First-principles data

crystal, system, method, remark, result
gas-phase reaction MnCp(CO)2(PF3) → MnCp(CO)(PF3) + CO, -, a collision-limit estimate on ωB97M-V//PBE0-D3(BJ), "not checked against measurements; unsure, as CCSD(T) disagrees; a ground state's spin is unsure", log10 of the upper-bound first-order rate constant (s⁻¹) in the high-pressure limit at 200 °C -1.4; log10 of the upper-bound first-order rate constant (s⁻¹) in the high-pressure limit at 300 °C 2.2; log10 of the upper-bound first-order rate constant (s⁻¹) in the high-pressure limit at 400 °C 4.7
the gas-phase reaction Hf(OiPr)4 → Hf(OiPr)3 + OiPr, -, a collision-limit estimate on PBE0-D3(BJ), not checked against measurements, log10 of the upper-bound first-order rate constant (s⁻¹) in the high-pressure limit at 200 °C -32.2; log10 of the upper-bound first-order rate constant (s⁻¹) in the high-pressure limit at 300 °C -22.9; log10 of the upper-bound first-order rate constant (s⁻¹) in the high-pressure limit at 400 °C -16.4
gas-phase reaction SiCl3(OSiMe3) → SiCl3 + OSiMe3, -, a collision-limit estimate on PBE0-D3(BJ), not checked against measurements, log10 of the upper-bound first-order rate constant (s⁻¹) in the high-pressure limit at 200 °C -40.4; log10 of the upper-bound first-order rate constant (s⁻¹) in the high-pressure limit at 300 °C -29.9; log10 of the upper-bound first-order rate constant (s⁻¹) in the high-pressure limit at 400 °C -22.5
gas-phase reaction AlMe2Cl(NHMe2) → AlMe2Cl + HNMe2, -, a collision-limit estimate on PBE0-D3(BJ), not checked against measurements, log10 of the upper-bound first-order rate constant (s⁻¹) in the high-pressure limit at 200 °C 4.2; log10 of the upper-bound first-order rate constant (s⁻¹) in the high-pressure limit at 300 °C 6.7; log10 of the upper-bound first-order rate constant (s⁻¹) in the high-pressure limit at 400 °C 8.4
gas-phase reaction Ba(Me-amd)2 → Ba(Me-amd) + Me-amd, "Me-amd: N,N'-dimethylacetamidinato", a collision-limit estimate on r2SCAN-D4//PBE0-D3(BJ), not checked against measurements, log10 of the upper-bound first-order rate constant (s⁻¹) in the high-pressure limit at 200 °C -19.4; log10 of the upper-bound first-order rate constant (s⁻¹) in the high-pressure limit at 300 °C -12.6; log10 of the upper-bound first-order rate constant (s⁻¹) in the high-pressure limit at 400 °C -7.8
gas-phase reaction SBr → S + Br, -, a collision-limit estimate on r2SCAN-D4//PBE0-D3(BJ), not checked against measurements, log10 of the upper-bound first-order rate constant (s⁻¹) in the high-pressure limit at 200 °C -13.6; log10 of the upper-bound first-order rate constant (s⁻¹) in the high-pressure limit at 300 °C -8.6; log10 of the upper-bound first-order rate constant (s⁻¹) in the high-pressure limit at 400 °C -5.1
the gas-phase reaction CrO2(NEt2)2 → CrO2(NEt2) + NEt2, -, a collision-limit estimate on ωB97M-V//PBE0-D3(BJ), "not checked against measurements; unsure, as CCSD(T) disagrees", log10 of the upper-bound first-order rate constant (s⁻¹) in the high-pressure limit at 200 °C -1.9; log10 of the upper-bound first-order rate constant (s⁻¹) in the high-pressure limit at 300 °C 2.0; log10 of the upper-bound first-order rate constant (s⁻¹) in the high-pressure limit at 400 °C 4.8
the gas-phase reaction SnF4(OMe2) → SnF4 + Me2O, -, a collision-limit estimate on ωB97M(2)//PBE0-D3(BJ), not checked against measurements, log10 of the upper-bound first-order rate constant (s⁻¹) in the high-pressure limit at 200 °C 8.0; log10 of the upper-bound first-order rate constant (s⁻¹) in the high-pressure limit at 300 °C 9.6; log10 of the upper-bound first-order rate constant (s⁻¹) in the high-pressure limit at 400 °C 10.8
gas-phase reaction RhCp(CO)(NMe3) → RhCp(NMe3) + CO, -, a collision-limit estimate on ωB97M-V//PBE0-D3(BJ), "not checked against measurements; unsure, as CCSD(T) disagrees", log10 of the upper-bound first-order rate constant (s⁻¹) in the high-pressure limit at 200 °C -2.5; log10 of the upper-bound first-order rate constant (s⁻¹) in the high-pressure limit at 300 °C 1.3; log10 of the upper-bound first-order rate constant (s⁻¹) in the high-pressure limit at 400 °C 4.0
gas-phase reaction MnCp(CO)2(SMe2) → MnCp(CO)(SMe2) + CO, -, a collision-limit estimate on r2SCAN-D4//PBE0-D3(BJ), not checked against measurements, log10 of the upper-bound first-order rate constant (s⁻¹) in the high-pressure limit at 200 °C -4.0; log10 of the upper-bound first-order rate constant (s⁻¹) in the high-pressure limit at 300 °C 0.1; log10 of the upper-bound first-order rate constant (s⁻¹) in the high-pressure limit at 400 °C 2.9
gas-phase reaction Bi(OH) → Bi + OH, -, a collision-limit estimate on PBE0-D3(BJ), not checked against measurements, log10 of the upper-bound first-order rate constant (s⁻¹) in the high-pressure limit at 200 °C -13.4; log10 of the upper-bound first-order rate constant (s⁻¹) in the high-pressure limit at 300 °C -8.5; log10 of the upper-bound first-order rate constant (s⁻¹) in the high-pressure limit at 400 °C -4.9
gas-phase reaction Ge(EtCp)2 → Ge(EtCp) + EtCp, -, a collision-limit estimate on ωB97M(2)//PBE0-D3(BJ), not checked against measurements, log10 of the upper-bound first-order rate constant (s⁻¹) in the high-pressure limit at 200 °C -9.9; log10 of the upper-bound first-order rate constant (s⁻¹) in the high-pressure limit at 300 °C -4.5; log10 of the upper-bound first-order rate constant (s⁻¹) in the high-pressure limit at 400 °C -0.7
gas-phase reaction As(NHMe)3 → As(NHMe)2 + NHMe, -, a collision-limit estimate on r2SCAN-D4//PBE0-D3(BJ), not checked against measurements, log10 of the upper-bound first-order rate constant (s⁻¹) in the high-pressure limit at 200 °C -7.5; log10 of the upper-bound first-order rate constant (s⁻¹) in the high-pressure limit at 300 °C -2.7; log10 of the upper-bound first-order rate constant (s⁻¹) in the high-pressure limit at 400 °C 0.6
gas-phase reaction AlH2I → AlHI + H, -, a collision-limit estimate on ωB97M(2)//PBE0-D3(BJ), not checked against measurements, log10 of the upper-bound first-order rate constant (s⁻¹) in the high-pressure limit at 200 °C -21.4; log10 of the upper-bound first-order rate constant (s⁻¹) in the high-pressure limit at 300 °C -14.7; log10 of the upper-bound first-order rate constant (s⁻¹) in the high-pressure limit at 400 °C -10.0
gas-phase reaction LaCp2(OiPr) → LaCp2 + OiPr, -, a collision-limit estimate on PBE0-D3(BJ), not checked against measurements, log10 of the upper-bound first-order rate constant (s⁻¹) in the high-pressure limit at 200 °C -32.5; log10 of the upper-bound first-order rate constant (s⁻¹) in the high-pressure limit at 300 °C -23.7; log10 of the upper-bound first-order rate constant (s⁻¹) in the high-pressure limit at 400 °C -17.5
the gas-phase reaction YMeCl2 → YCl2 + Me, -, a collision-limit estimate on ωB97M-V//PBE0-D3(BJ), not checked against measurements, log10 of the upper-bound first-order rate constant (s⁻¹) in the high-pressure limit at 200 °C -14.7; log10 of the upper-bound first-order rate constant (s⁻¹) in the high-pressure limit at 300 °C -9.1; log10 of the upper-bound first-order rate constant (s⁻¹) in the high-pressure limit at 400 °C -5.2
gas-phase reaction [W(OMe)5]2 → 2 W(OMe)5, -, a collision-limit estimate on ωB97M(2)//PBE0-D3(BJ), not checked against measurements; a ground state's spin is unsure, log10 of the upper-bound first-order rate constant (s⁻¹) in the high-pressure limit at 200 °C 3.2; log10 of the upper-bound first-order rate constant (s⁻¹) in the high-pressure limit at 300 °C 6.4; log10 of the upper-bound first-order rate constant (s⁻¹) in the high-pressure limit at 400 °C 8.6
gas-phase reaction V(NtBu)(OtBu)3 → V(NtBu)(OtBu)2 + OtBu, -, a collision-limit estimate on ωB97M(2)//PBE0-D3(BJ), not checked against measurements, log10 of the upper-bound first-order rate constant (s⁻¹) in the high-pressure limit at 200 °C -21.3; log10 of the upper-bound first-order rate constant (s⁻¹) in the high-pressure limit at 300 °C -13.8; log10 of the upper-bound first-order rate constant (s⁻¹) in the high-pressure limit at 400 °C -8.6
gas-phase reaction [Ag(OH)]2 → 2 Ag(OH), -, a collision-limit estimate on ωB97M(2)//PBE0-D3(BJ), not checked against measurements, log10 of the upper-bound first-order rate constant (s⁻¹) in the high-pressure limit at 200 °C -2.1; log10 of the upper-bound first-order rate constant (s⁻¹) in the high-pressure limit at 300 °C 1.3; log10 of the upper-bound first-order rate constant (s⁻¹) in the high-pressure limit at 400 °C 3.6
gas-phase reaction CuF2 → CuF + F, -, a collision-limit estimate on ωB97M(2)//PBE0-D3(BJ), not checked against measurements, log10 of the upper-bound first-order rate constant (s⁻¹) in the high-pressure limit at 200 °C -20.0; log10 of the upper-bound first-order rate constant (s⁻¹) in the high-pressure limit at 300 °C -13.6; log10 of the upper-bound first-order rate constant (s⁻¹) in the high-pressure limit at 400 °C -9.1
gas-phase reaction MoO(NEtMe)4 → MoO(NEtMe)3 + NEtMe, -, a collision-limit estimate on ωB97M(2)//PBE0-D3(BJ), not checked against measurements, log10 of the upper-bound first-order rate constant (s⁻¹) in the high-pressure limit at 200 °C 2.8; log10 of the upper-bound first-order rate constant (s⁻¹) in the high-pressure limit at 300 °C 6.0; log10 of the upper-bound first-order rate constant (s⁻¹) in the high-pressure limit at 400 °C 8.3
the gas-phase reaction ZrF → Zr + F, -, a collision-limit estimate on CCSD(T)//PBE0-D3(BJ), not checked against measurements; a ground state's spin is unsure; spin-orbit coupling is treated only roughly, log10 of the upper-bound first-order rate constant (s⁻¹) in the high-pressure limit at 200 °C -52.7; log10 of the upper-bound first-order rate constant (s⁻¹) in the high-pressure limit at 300 °C -40.8; log10 of the upper-bound first-order rate constant (s⁻¹) in the high-pressure limit at 400 °C -32.5
gas-phase reaction Co(CO)2(NO)(thf) → Co(CO)2(NO) + THF, thf: tetrahydrofuran, a collision-limit estimate on PBE0-D3(BJ), not checked against measurements, log10 of the upper-bound first-order rate constant (s⁻¹) in the high-pressure limit at 200 °C 10.8; log10 of the upper-bound first-order rate constant (s⁻¹) in the high-pressure limit at 300 °C 12.2; log10 of the upper-bound first-order rate constant (s⁻¹) in the high-pressure limit at 400 °C 13.1
gas-phase reaction Co(iPr-fmd)3 → Co(iPr-fmd)2 + iPr-fmd, "iPr-fmd: N,N'-diisopropylformamidinato", a collision-limit estimate on PBE0-D3(BJ), not checked against measurements; the functionals disagree widely; at the collision or kT/h limit, log10 of the upper-bound first-order rate constant (s⁻¹) in the high-pressure limit at 400 °C 13.1